gas-phase protolysis Rh(acac)(cod) + HN(CH3)2 → Rh(N(CH3)2)(cod) + Hacac, Hacac: acetylacetone (enol), acac: acetylacetonate, cod: 1,5-cyclooctadiene by collision-limit rate theory on PBE0-D3(BJ)//ωB97X-D3(BJ) (remark: the same calculation in ωB97M-V missed its lab check on rates; no saddle was found, and the real rate may be far lower) -> upper bound on log10 k_HPL at 100 °C (k in cm³/molecule/s) -28.7, upper bound on log10 k_HPL at 200 °C (k in cm³/molecule/s) -24.3, upper bound on log10 k_HPL at 300 °C (k in cm³/molecule/s) -21.5, upper bound on log10 k_HPL at 400 °C (k in cm³/molecule/s) -19.5
the gas-phase protolysis ScCl3 + CH3SH → Sc(CH3S)Cl2 + HCl by collision-limit rate theory on r2SCAN-D4//ωB97X-D3(BJ) (remark: the same calculation in ωB97M-V missed its lab check on rates; no saddle was found, and the real rate may be far lower) -> upper bound on log10 k_HPL at 100 °C (k in cm³/molecule/s) -19.6, upper bound on log10 k_HPL at 200 °C (k in cm³/molecule/s) -17.5, upper bound on log10 k_HPL at 300 °C (k in cm³/molecule/s) -16.1, upper bound on log10 k_HPL at 400 °C (k in cm³/molecule/s) -15.2